We ran DFT-PBEsol on monoclinic Ba2Y2LiCuSe6 in No. 6 and found that its hole mass (harmonic mean over directions) is 0.753 m_e, its shear modulus (Hill average) is 27.45 GPa, its Young's modulus (Hill average) is 68.85 GPa, its highest zone-centre vibration of the computed cell is 392.1 cm⁻¹, its energy of mixing from BaYCuSe3 and BaYLiSe3 in the P21/m structure is -3.974 meV/atom and its Poisson's ratio (Hill average) is 0.254.

We ran DFT (r2SCAN) on triclinic ordered Mg0.1Zn0.4Cd0.1Hg0.4Se0.4Te0.6 in No. 1 and found that its hole mass (harmonic mean over directions) is 0.198 m_e and its energy of mixing from Zn2CdHg2Se2Te3 and MgZn2Hg2Se2Te3 in the P1 structure is -2.669 meV/atom.

We ran PBEsol+D3 on rhombohedral Sb2S2Te in No. 166 (remark: doubtful: it relaxed to a cell whose proportions differ from the given one's by over 8%) and found that its hole mass (harmonic mean over directions) is 0.104 m_e, its shear modulus (Hill average) is 31.40 GPa, its Young's modulus (Hill average) is 78.66 GPa, its elastic constant C11 is 99.48 GPa and its elastic constant C12 is 32.46 GPa.

When monoclinic ordered NaSn0.5Ge0.5F2Br in No. 6 is calculated with rev-vdW-DF2 (remark: doubtful), the hole mass (harmonic mean over directions) is 1.635 m_e.

We ran DFT-PBEsol on orthorhombic K4AgAu3C8 in No. 69 (remark: doubtful) and found that its hole mass (harmonic mean over directions) is 0.645 m_e.

We ran mTASK on trigonal NaRhS2 in No. 164 and found that its hole mass (harmonic mean over directions) is 1.246 m_e.

When LiGaS2 in I-42d is calculated with SCAN+rVV10, the hole mass (harmonic mean over directions) is 0.611 m_e.

We ran TASK on orthorhombic CsKAs3 in No. 69 and found that its hole mass (harmonic mean over directions) is 0.735 m_e.

We ran r2SCAN+rVV10 on trigonal RbCdIrCl6 in No. 149 (remark: doubtful) and found that its hole mass (harmonic mean over directions) is 2.739 m_e.

When monoclinic Na2HOBr in No. 11 is calculated with DFT (LDA) (remark: doubtful), the hole mass (harmonic mean over directions) is 0.884 m_e.

When orthorhombic ordered Ga0.8Al0.2P0.6As0.4 in No. 22 is calculated with SG4, the hole mass (harmonic mean over directions) is 0.206 m_e.

We ran r2SCAN+D3(BJ) on tetragonal ordered InP0.25As0.5Sb0.25 in No. 121 (remark: doubtful: the gap is so narrow that the bands may be inverted) and found that its hole mass (harmonic mean over directions) is 0.060 m_e.

We ran DFT-PBEsol on monoclinic NaLiMnBr2Cl2 in No. 6 (remark: doubtful) and found that its hole mass (harmonic mean over directions) is 1.844 m_e.

We ran DFT-PBEsol on rhombohedral CsRb2Ag3As2 in No. 166 (remark: doubtful) and found that its hole mass (harmonic mean over directions) is 0.600 m_e.

We ran r2SCAN+D3(BJ) on a sheet of monoclinic InGa5Se2S4 in No. 8 (1L nanosheet) (remark: doubtful) and found that its hole mass (harmonic mean over directions) is 2.700 m_e.

We ran DFT-PBEsol on orthorhombic Rb2GeClIBr2 in No. 71 and found that its hole mass (harmonic mean over directions) is 0.108 m_e and its highest zone-centre vibration of the computed cell is 133.1 cm⁻¹.

We ran r2SCAN+D3(BJ) on monoclinic GeSbSe in No. 12 (remark: doubtful: the gap is so narrow that the bands may be inverted) and found that its hole mass (harmonic mean over directions) is 0.236 m_e.

When monoclinic In2Al4Te5Se in No. 8 is calculated with r2SCAN+D3(BJ), the hole mass (harmonic mean over directions) is 0.893 m_e.

We ran hybrid DFT (HSE06) on BaAgSbSe3 in P21/m (remark: doubtful) and found that its hole mass (harmonic mean over directions) is 0.884 m_e.

When CsK5H4F2 in C2/m is calculated with DFT (r2SCAN) (remark: doubtful), the hole mass (harmonic mean over directions) is 1.813 m_e.

When SrPb2C3O9 in C2 is calculated with DFT (r2SCAN), the hole mass (harmonic mean over directions) is 2.444 m_e.

When tetragonal Cu2MnSiS4 in No. 121 is calculated with DFT-PBEsol, the hole mass (harmonic mean over directions) is 0.741 m_e, the shear modulus (Hill average) is 29.07 GPa, the Young's modulus (Hill average) is 78.58 GPa, the elastic constant C11 is 113.7 GPa, the elastic constant C12 is 82.50 GPa and the elastic constant C13 is 72.90 GPa.

When beta-zinc orthoarsenite is calculated with DFT-PBEsol (remark: doubtful), the hole mass (harmonic mean over directions) is 2.875 m_e.

We ran r2SCAN+D3(BJ) on a sheet of rhombohedral ZrTeHI in No. 160 (1L nanosheet) and found that its hole mass (harmonic mean over directions) is 0.674 m_e.